{"compound": "Ir(111) with one fcc-bound O atom per four top-layer Ir atoms (2×2 periodicity)", "system": "surface Ir atom (bonded to 9 Ir, and to F of the adsorbate; 1.2 Å below the adsorbate-free surface's top heavy atom) beside reacted CF (split into CO (with O from the slab, on Ir) and F (on Ir)), at a coverage of 0.98/nm²", "method": "RPBE ΔSCF on r²SCAN+rVV10 geometries", "remark": "its lab check passed, but had no case like this; other products may be lower", "binding energy of the Ir 4f7/2 photoemission line (zero at the Fermi level, calibrated using one measured line) [eV]": 61.02, "Ir 4f7/2 chemical shift referenced to the substrate's own Ir 4f7/2 line [eV]": 0.21}
{"compound": "fluorinated anatase TiO2(101), with 10.3 F per nm²", "system": "reaction Ti(acac)4* → Ti vacancy + Ti(acac)4(g) at a top Ti atom (originally bonded to 4 O and 2 F), 1.16 nm² cell", "method": "HSE06-D3(BJ)//r²SCAN+rVV10", "remark": "not checked against measurements; crowded by its periodic images", "energy change on desorption of the etch product [eV]": 3.83}